Simulation summary

formula & case & method & remark & result \\
\hline
otherwise clean Si(001)-(2×1) with a Ge top layer & reaction SiCl3* → SiCl2* + Cl* (decomposition of an adsorbed fragment; the group's Cl moves to a surface Ge atom that is two bonds from its site, and its Si atom bonds to a surface Ge atom that is two bonds from its site) at the two atoms of one dimer (Ge-SiCl3 and Ge-Cl), slab model with a 2.36 nm² lateral cell & r2SCAN+rVV10 & a state with two lone dangling bonds may have a lower, spin-polarized form & zero-point correction to the reaction energy 0.00 eV \\
β-Si$_3$N$_4$ & B$_{\mathrm{Si}}$ defect, μ$_i$ = μ$_i$(pure element) for every species & DFT-HSE06 & not checked against measurements & formation energy with Fermi level in mid gap 1.09 eV; most stable charge with Fermi level in mid gap -1 e; formation energy with Fermi level at valence band top (charge 0) 3.17 eV; formation energy with Fermi level at valence band top (charge -1) 3.97 eV \\
amorphous HfO$_2$ surface with an OH density of 6.7 nm⁻² & reaction O-H* + BuCHCH2 → O-(BuCHCH2·H)* (BuCHCH2 = 1-hexene), 1.19 nm² of surface per supercell & r2SCAN+rVV10 & one patch of a glass that a learned potential made & H-C distance at the transition state (a bond that the reaction forms) 1.29 Å; C-O distance at the transition state (a bond that the reaction forms) 2.05 Å; O-H distance at the transition state (a bond that the reaction breaks) 1.30 Å; lower bound on the transition state's imaginary frequency 882 cm-1; zero-point correction to the transition-state energy (relative to the separated reactants) -0.02 eV \\
elementary step *Al(CH$_3$) + *H → *Al + *CH$_4$ over Cu(111) & - & rev-vdW-DF2 & this method missed its lab check & activation barrier from the separately adsorbed reactants 1.79 eV \\
gas-phase dissociative electron attachment e⁻ + NEt3 → CH3CH2N(CH2CH2)CH2CH3⁻ + H & parent molecule: triethylamine & PBE0-D3(BJ)//ωB97X-D3(BJ) & not checked against measurements & thermochemical threshold energy at 0 K 3.98 eV \\
gaseous MgI & name: magnesium monoiodide & ωB97M-V without VV10//ωB97X-D3(BJ) & - & dipole moment 3.43 D \\
the reaction CCHCH2CO* → CCHCHCO* + H* on Ru(0001) & - & rev-vdW-DF2 & this method missed its lab check & activation barrier from the adsorbed reactant 0.28 eV \\
bare W(110) surface & reaction SiH2(NEt2)2 → SiH2(NEt2)* + NEt2* (SiH2(NEt2)2 = bis(diethylamino)silane) at a full inhibitor layer of (dimethylamino)trimethylsilane (bound by SiMe3(NMe2) → SiC5H14N* + ½ H2; 2.0 per nm²), 1.48 nm² of surface per supercell & r2SCAN+rVV10 & other bonds change too; the inhibitors move aside, over an unknown barrier & Bader charge of the reacting Si atom at the transition state 1.43 e; Bader charge of the reacting N atom at the transition state -1.17 e \\